Calculated properties

Q: What does LDA give for perovskite SrZrO3 ((001) film at -3% biaxial strain, space group P21/m, pseudocubic axes a ≤ b, single domain at 0 K and fixed strain) (remark: not checked against measurements)?
A: The large-signal εr (E ⊥ film plane, ±1 MV/cm) is 48.2, the out-of-plane ΔP at 1 MV/cm is 4.18 μC/cm² and the out-of-plane energy storage density at 1 MV/cm is 2.05 J/cm³.

Task: estimate the r2SCAN-D4//ωB97X-D3(BJ) result for the reaction SeHCl(g) + e⁻ → SeCl⁺(g) + H⁻(g) + e⁻ (remark: not checked against measurements).
Answer: thermodynamic threshold (T = 0 K) 11.50 eV

Task: estimate the HSE06 result for Ga-site W (W_{Ga}) in InGaZnO₄ [P2/m] (with its cations ordered, net spin 0 μB at charge +3 and 1 μB at charge +2) (remark: such values missed their lab check).
Answer: E(q = +3, Req of q = +2) − E(q = +3, Req of q = +3) 1.07 eV, Huang–Rhys factor S for relaxation in charge state +3 from the geometry of charge state +2 27, accepting-mode phonon energy ħΩ for charge state +3, along the +3/+2 configuration coordinate 35 meV, accepting-mode phonon energy ħΩ for charge state +2, along the +3/+2 configuration coordinate 34 meV and PL FWHM (0 K, hole capture, initial charge +2) 0.49 eV

Q: What does PBEsol give for θ-CuAl₂ symmetric tilt grain boundary (101)[010] with substitutional W on Cu sites (1.08 solute atoms per nm²) (remark: not checked against measurements; a lower structure of the clean boundary exists)?
A: The minimum E_seg with respect to an equivalent bulk CuAl₂ site (negative if bound) is -0.10 eV.

Q: What does LAK on r2SCAN geometries give for an O atom (neighbours Ga at 1.85 Å (which has 4 O), Zn at 1.93 Å (4 O), Zn at 2.05 Å (4 O), Zn at 2.12 Å (4 O); 3.62 Å from the defect) at an O vacancy holding one H (charge +1; as H on metal; the missing O was bonded to 1 In, 1 Ga and 1 Zn; nearest metals Ga at 1.6 Å, Zn at 2.0 Å, In at 2.4 Å, Zn at 3.5 Å and Zn at 3.7 Å) in amorphous In-Ga-Zn oxide (In:Ga:Zn = 2:1:2) (remark: such values missed their lab check; a learned potential made the glass)?
A: The ¹⁷O quadrupole coupling C_Q (eQV_zz/h) is -3.06 MHz and the quadrupole asymmetry parameter η is 0.10.

Task: estimate the r2SCAN-D4//ωB97X-D3(BJ) result for the gas-phase dissociative electron attachment e⁻ + TeMe(SiH3) → Te(SiH3) + CH3⁻ (remark: not checked against measurements).
Answer: thermodynamic threshold (T = 0 K) 2.14 eV

Q: What does r²SCAN give for Si₃Ge (space group P-4m2) in which Te replaces 6.25% of the Ge atoms (7.5×10²⁰ cm⁻³) (ordered alloy, periodic array of neutral dopants, at the undoped r2SCAN lattice, no spin-orbit coupling) (remark: the same calculation in HSE06 missed its lab check)?
A: The Drude effective mass of the dopant-free host with as many conduction electrons, modelled with rigid bands is 0.461 m0 and the unscreened plasma energy Ep for an equal density of conduction electrons in the frozen band structure of the undoped crystal is 2.12 eV.

Task: estimate the r2SCAN+rVV10 result for a shorted capacitor of tetragonal (P4mm) PbZr0.5Ti0.5O3 (001) between Al(001) electrodes (17 cation planes thick, ending in (Zr,Ti)O2, ordered alloy, fcc Al strained to fit the film, abrupt single-domain model, at the interface that the polarization points away from) (remark: not checked against measurements).
Answer: areal density of O(film)–Al(electrode) contacts 12.6 per nm², shortest contact distance between film O and electrode Al atoms 1.85 Å, average contact length d_avg from oxygen in the film to aluminum in the electrode 1.85 Å, areal density of Zr(film)–Al(electrode) contacts 12.6 per nm², shortest contact distance between film Zr and electrode Al atoms 3.06 Å and average contact length d_avg from zirconium in the film to aluminum in the electrode 3.06 Å